Computed values

Within PBEsol, the (100) surface of UMn4P2 in P42/mnm (7.0 Å film) (remark: doubtful) is found to have a WF of 4.7 eV.
Within r2SCAN, the monoclinic Pd6Au2Ag(001) surface in C2/m, monoclinic (film thickness 7.9 Å) is found to have a WF of 4.7 eV.
Within HSE06, the orthorhombic Ta3MoSi2(110) surface in Fmm2, orthorhombic (film thickness 6.5 Å) is found to have a WF of 4.1 eV.
The (11-20) surface of Be2Hf in P6/mmm (9.4 Å film) was studied in r2SCAN, where its WF equals 4.3 eV.
Within LDA, the tetragonal Ca2PdIn(110) surface in P4/mmm, tetragonal (film thickness 7.4 Å) is found to have a WF of 3.4 eV.
A (10-10) slab of Y4PdZn2Al (approximately 7 Å thick, {211} in cubic notation) was studied in vdW-DF2, where its WF equals 2.8 eV.
A (10-10) slab of Hf2ZnC (slab thickness of about 8 Å, surface indexed in the ordered cell) was studied in vdW-DF3-opt1, where its WF equals 4.0 eV.
the monoclinic Sc3Te4(001) surface in C2/m, monoclinic (film thickness 12.6 Å) was studied in EV93, where its WF equals 4.2 eV.
Within BLYP, the hexagonal Au2SnBi(11-20) surface in P-6m2, hexagonal (film thickness 6.7 Å) is found to have a WF of 4.1 eV.
Within optB88-vdW, the (11-20) surface of Cu4GaTe5 in R3m (4.2 Å film) (remark: doubtful) is found to have a WF of 5.3 eV.
the rhombohedral Ba2PtGa(11-20) surface in R3m, rhombohedral (film thickness 6.7 Å) was studied in rev-vdW-DF2, where its WF equals 2.7 eV.
Within HSE12s, the rhombohedral Sc4PtNi3(11-20) surface in R-3m, rhombohedral (film thickness 4.5 Å) is found to have a WF of 3.2 eV.
the rhombohedral TiHf2NbC4(11-20) surface in R3m, rhombohedral (film thickness 8.0 Å) was studied in HSEsol, where its WF equals 3.7 eV.
the orthorhombic Ta2NbW3Mo6(001) surface in Immm, orthorhombic (film thickness 13.4 Å) was studied in HSEsol, where its WF equals 4.7 eV.
Within HSE06, the (110) surface of ZrCu2Ga in Fm-3m (4.3 Å film) is found to have a WF of 4.1 eV.
Within r2SCAN, a (110) slab of La3Zn2Al (thickness t ≈ 13 Å) is found to have a WF of 3.0 eV.